{"compound": "Ga13Sb12Se13", "space_group": "P3", "method": "r²SCAN+D4", "net magnetization [μB/atom]": 0.00}